DFT results

C15 ThIr₂ was studied in SevenNet-0 (machine-learned potential), where its shear modulus (Hill average) equals 27.67 GPa, its Young's modulus (Hill average) equals 79.42 GPa, its elastic constant C11 equals 223.2 GPa, its elastic constant C12 equals 195.4 GPa, its elastic constant C44 equals 43.77 GPa and its Poisson's ratio (Hill average) equals 0.435.
Within PBE, V₂TaMoP₄ [P6̄m2, No. 187] (-3% (0001) biaxial strain, out-of-plane dimension fixed) is found to have a density of states within about 0.4 eV of the Fermi level of 0.371 states/eV per atom and a mean in-plane stress, positive in tension of -13.20 GPa.
Within PET-OMat-S (machine-learned potential), HfTi₆N₇ [I4/mmm, No. 139] ((001) plane strained biaxially by -2%) is found to have an energy relative to the unstrained cell of 16.04 meV/atom and a mean in-plane stress, positive in tension of -13.56 GPa.
An isolated sheet of GeSb₂Te₄ (in-plane strain: +3%, biaxial) was studied in HSE06@PBE (remark: doubtful), where its electron affinity equals 5.0 eV.